First-principles data

formula; system; theory; remark; result
unsupported 4-cation-layer HfO2 (211) slab cleaved from the antipolar Pbca phase; indices based on a 10.0 × 5.2 × 5.0 Å unit cell, bare surfaces; r2SCAN+rVV10; not checked against measurements; "mean cation–O bond length for 2-coordinate O at the surface 1.98 angstrom; average Bader charge on surface O atoms bonded to 2 cations -1.25 e; mean cation–O bond length for 3-coordinate O at the surface 2.15 angstrom; average Bader charge on surface O atoms bonded to 3 cations -1.33 e; mean cation–O bond length for 4-coordinate O at the surface 2.17 angstrom; average Bader charge on surface O atoms bonded to 4 cations -1.34 e"
vacuum-separated Hf0.5Zr0.5O2 (011) slab containing 3 cation planes and constructed from the non-centrosymmetric orthorhombic structure (space group Pca2_1); [001] polar axis, Hf and Zr on alternating atomic planes, pristine surfaces identified by the unrelaxed slab's polarization; r2SCAN+rVV10; "not checked against measurements; the film left that phase as it relaxed, and what it became depends on the search"; "mean cation–O bond length for 2-coordinate O on the positively polarized surface 2.02 angstrom; average q_Bader of O bound to 2 cations (P+ face) -1.30 e; mean cation–O bond length for 3-coordinate O on the positively polarized surface 2.15 angstrom; average q_Bader of O bound to 3 cations (P+ face) -1.31 e"
vacuum-separated ZrO2 (101) slab containing 5 cation planes and constructed from the non-centrosymmetric orthorhombic structure (space group Pca2_1); polar c axis, bare surfaces, positive and negative faces defined by the polarization before relaxation; r2SCAN+rVV10; "not checked against measurements; the film left that phase as it relaxed, and what it became depends on the search"; "mean cation–O bond length for 2-coordinate O on the positively polarized surface 2.02 angstrom; average q_Bader of O bound to 2 cations (P+ face) -1.26 e; mean cation–O bond length for 3-coordinate O on the positively polarized surface 2.12 angstrom; average q_Bader of O bound to 3 cations (P+ face) -1.32 e"